DFT results

Q: What does r2SCANh give for Cu16ReB15S32 (P-4)?
A: The enthalpy of formation is -0.45 eV atom⁻¹.

Q: What does r2SCAN give for CoNi2Ge4 (C2/m)?
A: The enthalpy of formation is -0.12 eV atom⁻¹.

Q: What does r2SCAN give for YPd5Hg2 (I4/mmm)?
A: The enthalpy of formation is -0.52 eV atom⁻¹.

Q: What does r2SCANh give for PbGe51 (R3)?
A: The enthalpy of formation is 0.01 eV atom⁻¹.

Task: estimate the r2SCAN+rVV10 result for ordered ZnTe0.8S0.2 (Imm2).
Answer: enthalpy of formation -0.59 eV atom⁻¹

Task: estimate the BEEF-vdW result for Zn2PtO4 (Cm).
Answer: enthalpy of formation -1.03 eV atom⁻¹

Task: estimate the r2SCAN result for NaLiRh5CuAu4In20 (Cm).
Answer: enthalpy of formation -0.36 eV atom⁻¹

Q: What does r2SCANh give for AgMg23Mo7ReN32 (P1)?
A: The enthalpy of formation is -0.92 eV atom⁻¹.

Task: estimate the r2SCAN result for MgHfTaN3 (R3m).
Answer: enthalpy of formation -1.46 eV atom⁻¹

Q: What does r2SCANh give for Mg24IrMo6ReN32 (Cm)?
A: The enthalpy of formation is -0.88 eV atom⁻¹.

Q: What does r2SCAN give for CaTa3Ru4 (Im-3m)?
A: The enthalpy of formation is -0.23 eV atom⁻¹.

Q: What does r2SCAN give for Co4Ni16OsPt19 (I4/m)?
A: The enthalpy of formation is -0.11 eV atom⁻¹.